{"formula": "MgAl2Se4", "sg": "I-42m", "xc": "GW (G0W0@r2SCAN)", "calculated minimum direct band gap [eV]": 3.845}
{"formula": "monoclinic SrSbAs2", "sg": "C2/m", "xc": "r²SCAN", "average distance from Sb to its 2 nearest neighbors [Å]": 2.614, "average distance from As to its 2 nearest neighbors [Å]": 2.533}
{"formula": "orthorhombic In4BPAs4", "sg": "Imm2", "xc": "LDA", "atomic volume [Å³/atom]": 23.8}
{"formula": "InSc2AlSb4", "sg": "R3m", "xc": "HSE06", "calculated band-gap energy [eV]": 1.06}
{"formula": "rhombohedral ordered In0.5Al0.5P0.75As0.25", "sg": "R3m", "xc": "PET-OMAD-S (machine-learned potential)", "atomic volume [Å³/atom]": 23.5}
{"formula": "NbVPt2", "sg": "P4/mmm", "xc": "GGA-PBEsol", "Debye temperature ΘD from the average sound velocity [K]": 414.9}
{"formula": "VCuPd2", "sg": "I-4m2", "xc": "PBEsol+SOC", "magnetic moment [μB per atom]": 0.29}
{"formula": "monoclinic Sr2CrNbO6", "sg": "C2/m", "case": "at a pressure of 4 GPa", "xc": "MACE-MPA-0 (machine-learned potential)", "remark": "not the ground state", "minimum optical phonon frequency ω_min at the Γ point (imaginary modes negative) [1/cm]": 45.69}
{"formula": "orthorhombic ordered Sn0.375Ge0.625", "sg": "Amm2", "xc": "HSE06", "atomic volume [Å³/atom]": 27.4}
{"formula": "trigonal YScCu2Ge2", "sg": "P3m1", "xc": "SevenNet-l3i5 (machine-learned potential)", "VRH shear modulus G [GPa]": 41.49, "E_Hill [GPa]": 108.2, "second-order elastic constant C11 [GPa]": 162.2, "second-order elastic constant C12 [GPa]": 75.45, "second-order elastic constant C13 [GPa]": 66.27, "second-order elastic constant C33 [GPa]": 107.5}
{"formula": "triclinic CuAl5", "sg": "P-1", "xc": "optB86b-vdW", "atomic volume [Å³/atom]": 15.5}
{"formula": "orthorhombic Li2MgCl4", "sg": "Cmmm", "xc": "WC", "formation energy per atom [eV/atom]": -2.02}
{"formula": "InS", "sg": "Fm-3m", "xc": "LDA", "calculated band-gap energy [eV]": 0.00, "experimental value": "InS (orthorhombic, Pnnm): band gap = 1.9 eV"}
{"formula": "Sn2GeSi9", "sg": "P3m1", "case": "+2.4% uniaxial strain along [0001]", "xc": "r2SCAN-L", "average DOS within approximately ±0.4 eV of the Fermi level [states/eV per atom]": 0.131, "energy relative to the unstrained structure [meV/atom]": 7.020, "uniaxial tensile stress (negative in compression) [GPa]": 4.005}
{"formula": "tetragonal Pt2CuAl", "sg": "P4/mmm", "xc": "mBEEF", "atomic volume [Å³/atom]": 13.3}
{"formula": "hexagonal Sc2CAs", "sg": "P63/mmc", "xc": "SevenNet-l3i5 (machine-learned potential)", "remark": "without LO-TO splitting", "highest optical phonon frequency at Γ [1/cm]": 604}
{"formula": "Ni3PdAg", "sg": "C2/c", "xc": "PET-OMat-S (machine-learned potential)", "atomic volume [Å³/atom]": 13.1}
{"formula": "La2PtCuZn4", "sg": "Amm2", "xc": "GGA-PBEsol", "incompressibility [GPa]": 85}
{"formula": "cubic IrGe", "sg": "P213", "xc": "r²SCAN", "average DOS within approximately ±0.2 eV of the Fermi level [states/eV per atom]": 0.156}
{"formula": "monoclinic CaMg3O2S2", "sg": "C2", "xc": "SevenNet-l3i5+D3(BJ) (machine-learned potential)", "formation energy per atom [eV/atom]": -2.14}
{"formula": "tetragonal YTiIr2", "sg": "P4/mmm", "xc": "HSE06", "minimum optical phonon frequency ω_min at the Γ point (imaginary modes negative) [1/cm]": 87.21}
{"formula": "cubic ReCu4In", "sg": "F-43m", "xc": "HSE06", "VRH shear modulus G [GPa]": 48.33, "E_Hill [GPa]": 131.8, "second-order elastic constant C11 [GPa]": 212.3, "second-order elastic constant C12 [GPa]": 134.6, "second-order elastic constant C44 [GPa]": 55.90, "polycrystalline Poisson's ratio ν (Hill average)": 0.363}
{"formula": "MoVAl6", "sg": "P4/mmm", "xc": "HSE06", "incompressibility [GPa]": 143}
{"formula": "tetragonal CdAgCu", "sg": "I4mm", "xc": "r²SCAN", "remark": "doubtful", "average vF [10⁵ m/s]": 12.95}
{"formula": "trigonal RbMgAsBr6", "sg": "P312", "xc": "BEEF-vdW", "formation energy per atom [eV/atom]": -1.27}
{"formula": "monoclinic K3Co2BiO6", "sg": "C2/m", "xc": "r²SCAN", "remark": "not the ground state; doubtful: the cells may be in different spin or electronic states, so their differences needn't come from the stated change", "calculated band-gap energy [eV]": 0.50}
{"formula": "YTlGeI6", "sg": "P312", "xc": "r²SCAN", "formation energy per atom [eV/atom]": -1.15}
{"formula": "tetragonal PtPdGe4", "sg": "P4/mmm", "xc": "PET-OMAD-S (machine-learned potential)", "atomic volume [Å³/atom]": 17.9}
{"formula": "rhombohedral Pb2CdSnS4", "sg": "R3m", "xc": "r²SCAN", "formation energy per atom [eV/atom]": -0.62}
{"formula": "tetragonal ordered Mg0.4Zn0.6S", "sg": "I-4m2", "xc": "r²SCAN", "remark": "without LO-TO splitting", "highest optical phonon frequency at Γ [1/cm]": 427}
{"formula": "tetragonal YLuV2O8", "sg": "I-4", "xc": "r²SCAN", "atomic volume [Å³/atom]": 11.6}
{"formula": "TaPtGe", "sg": "P21/m", "xc": "r²SCAN", "remark": "without LO-TO splitting", "highest optical phonon frequency at Γ [1/cm]": 245}